Ti9In3O2 (space group P-3m1, no. 164), neutral O vacancy, periodic cell with 28 atoms by r²SCAN → DOS near EF (about ±0.4 eV) 1.016 states/eV per atom
geikielite (MgTiO3), Cr-for-Mg substitution, sublattice concentration 1/14 by GGA-PBEsol → net μ_spin per cell 4 μ_B, maximum site-projected spin moment 2.710 μ_B
Si7C5 (space group Pm, no. 6), neutral C vacancy (site 1 of 5), 48-site supercell, μ_Si at the Si-rich limit by vdW-DF3-opt2 (remark: doubtful: it includes the strain energy of another functional's geometry) → defect formation energy 1.82 eV
(010) Mg4La2PtCu surface (space group Amm2, no. 38), d_slab = 4.3 Å by HSE → calculated energy gap 0.00 eV
SnGe6Si (space group I-4, no. 82), Ga-for-Ge substitution (site 3 of 3), sublattice concentration 1/24 by HSE → calculated maximum gap around the Fermi energy 0.483 eV, calculated occupied-unoccupied gap 0.000 eV
Ta4V2MnCo5 (space group Amm2, no. 38) by GGA-PBEsol → net spin moment 0.11 μB per atom
CaCoPdGe2 (space group I-4m2) by optPBE-vdW → DOS near EF (about ±0.4 eV) 0.616 states/eV per atom, spin polarization near EF -2.35 %, maximum site-projected spin moment 0.787 μ_B
Sc3NO3 (space group P21/m), (010) surface, 7.8 Å film by r²SCAN+D3(BJ)-ATM → electron affinity (EA) 2.80 eV
Hg2Zn3S3Te2 (space group Cm, no. 8) by r²SCAN → volume per atom 25.5 Å³ per atom
(10-10) SrTe surface (space group P6_3/mmc, no. 194), d_slab = 11.9 Å by GGA-PBEsol → E_vac − E_VBM 5.10 eV
CeAl2Ge2 (space group P-3m1), (11-20) surface, 8.5 Å film by optB86b-vdW+SOC → work function Φ 3.93 eV
CdHgZn3Te5 (space group R3m), As substituting for Te (site 1 of 5), 1 in 20 by r²SCAN → lattice parameter a 4.407 Å, c-axis lattice parameter 54.86 Å, average distance from the dopant site to its 4 nearest neighbors 2.433 Å, ΔV/V (per-atom volumes) -1.418 %